{"compound": "cubic PbAu3", "space_group": "#221", "method": "r2SCAN meta-GGA", "density ρ [g/cm^3]": 16.25, "formation energy ΔEcp relative to the most competing phases [meV atom⁻¹]": 129, "atomisation energy per atom [eV atom⁻¹]": 3.17, "DOS at the Fermi level [per eV per atom]": 0.29}
{"compound": "triclinic W2La2O9", "space_group": "#2", "method": "r2SCAN meta-GGA", "density ρ [g/cm^3]": 7.47, "formation energy ΔEcp relative to the most competing phases [meV atom⁻¹]": -24, "atomisation energy per atom [eV atom⁻¹]": 6.83}
{"compound": "rhombohedral Au2Pt3", "space_group": "#166", "method": "r2SCAN meta-GGA", "density ρ [g/cm^3]": 20.20, "formation energy ΔEcp relative to the most competing phases [meV atom⁻¹]": 34, "atomisation energy per atom [eV atom⁻¹]": 4.74, "DOS at the Fermi level [per eV per atom]": 1.03}
{"compound": "orthorhombic Ni3CuO6", "space_group": "#65", "method": "r2SCAN meta-GGA", "density ρ [g/cm^3]": 6.13, "formation energy ΔEcp relative to the most competing phases [meV atom⁻¹]": 37, "atomisation energy per atom [eV atom⁻¹]": 4.42, "DOS at the Fermi level [per eV per atom]": 0.16}
{"compound": "rhombohedral Tl2HgO", "space_group": "#160", "method": "r2SCAN meta-GGA", "density ρ [g/cm^3]": 10.34, "formation energy ΔEcp relative to the most competing phases [meV atom⁻¹]": 9, "atomisation energy per atom [eV atom⁻¹]": 2.36}
{"compound": "hexagonal Pb3Zr5O", "space_group": "#193", "method": "r2SCAN meta-GGA", "density ρ [g/cm^3]": 9.84, "formation energy ΔEcp relative to the most competing phases [meV atom⁻¹]": 39, "atomisation energy per atom [eV atom⁻¹]": 5.32, "DOS at the Fermi level [per eV per atom]": 0.60}
{"compound": "monoclinic HgCu2SiTe3S", "space_group": "#8", "method": "r2SCAN meta-GGA", "density ρ [g/cm^3]": 6.23, "formation energy ΔEcp relative to the most competing phases [meV atom⁻¹]": 50, "atomisation energy per atom [eV atom⁻¹]": 3.05}
{"compound": "orthorhombic Sc3Se", "space_group": "#62", "method": "r2SCAN meta-GGA", "density ρ [g/cm^3]": 4.06, "formation energy ΔEcp relative to the most competing phases [meV atom⁻¹]": 24, "atomisation energy per atom [eV atom⁻¹]": 4.54, "DOS at the Fermi level [per eV per atom]": 0.27}
{"compound": "orthorhombic Ti3O3N2", "space_group": "#63", "method": "r2SCAN+rVV10", "density ρ [g/cm^3]": 4.02, "formation energy ΔEcp relative to the most competing phases [meV atom⁻¹]": 26, "atomisation energy per atom [eV atom⁻¹]": 6.76}
{"compound": "tetragonal In2SbP", "space_group": "#122", "method": "r2SCAN+rVV10", "density ρ [g/cm^3]": 5.35, "formation energy ΔEcp relative to the most competing phases [meV atom⁻¹]": 22, "atomisation energy per atom [eV atom⁻¹]": 3.16}
{"compound": "Mn5Co2", "space_group": "R-3m", "method": "r2SCAN meta-GGA", "density ρ [g/cm^3]": 7.31, "formation energy ΔEcp relative to the most competing phases [meV atom⁻¹]": 65, "atomisation energy per atom [eV atom⁻¹]": 3.79, "DOS at the Fermi level [per eV per atom]": 0.49}
{"compound": "tetragonal SnGa2MgN4", "space_group": "#121", "method": "r2SCAN+rVV10", "density ρ [g/cm^3]": 5.63, "formation energy ΔEcp relative to the most competing phases [meV atom⁻¹]": 44, "atomisation energy per atom [eV atom⁻¹]": 4.41}